Simulation summary

Task: estimate the rev-vdW-DF2 result for the band of the O-H stretch of OH bonded to Si (one mode per cell) at the reacting site after the step O-HfI3* + NH3 → O-HfI2(NH2)* + HI (earlier: HfI4 binds at O-H and loses I as HI) on α-cristobalite SiO₂(101) surface with 4.9 single silanol groups per nm² (1.6 nm² cell) (remark: such values missed their lab check in r2SCAN+rVV10; the product may have lower forms).
Answer: harmonic wavenumber 3691 cm-1

Q: What does PBEsol give for the band of the Ru-C stretch of CH bonded to two C, Pt and Ru (mixed with the skeletal bend at CH bonded to two C, Pt and Ru; 2 modes per cell) at the reacting site after the step Pt(MeCp)Me3 → C9H15Pt* + H* (Pt(MeCp)Me3 dissociates at a C-H bond of the ring's methyl) on adsorbate-free Ru(0001) (1.0 nm² cell) (remark: such values missed their lab check in r2SCAN+rVV10; the product may have lower forms)?
A: The harmonic wavenumber (intensity-weighted mean) is 340 cm-1.

Q: What does PBEsol give for the band of the Al-C stretch of CH3 bonded to Al (mixed with the rock of CH3 bonded to Al; one mode per cell) at the reacting site before the step Cl* + AlMe2* → AlMe2Cl (earlier: AlMe2Cl monomer dissociates at its bond to Cl) on adsorbate-free Ir(111) (1.0 nm² cell) (remark: such values missed their lab check in r2SCAN+rVV10)?
A: The harmonic wavenumber is 655 cm-1.

Q: What does PBEsol give for the band of the wag of NH2 bonded to Hf and Si (mixed with the twist of NH2 bonded to Hf and Si; the highest in wavenumber of 3 such; one mode per cell) at the reacting site after the step N-H* + HfCl4 → N-HfCl3* + HCl on β-Si₃N₄(0001) surface terminated with 6.0 NH₂ and 6.0 NH per nm² (1.5 nm² cell) (remark: such values missed their lab check in r2SCAN+rVV10; the product may have lower forms)?
A: The harmonic wavenumber is 899 cm-1.